First-principles data

harmonic transition-state theory on optB88-vdW//rev-vdW-DF2 predicts that the reaction Hdmpd* → dmpd* + H* on Ru(10-15) (Hdmpd: 2,4-dimethyl-1,3-pentadiene, dmpd: 2,4-dimethylpentadienyl) (remark: the same calculation in rev-vdW-DF2 missed its lab check on barriers) has a lg(k_fwd/s⁻¹) at 200 °C of 10.7, a lg(k_fwd/s⁻¹) at 300 °C of 11.0, a lg(k_fwd/s⁻¹) at 400 °C of 11.2, a log10 of the reverse rate constant in s⁻¹ at 300 °C, per site at unit coverages of 5.3 and a log10 of the reactive sticking coefficient at 300 °C of 0.0.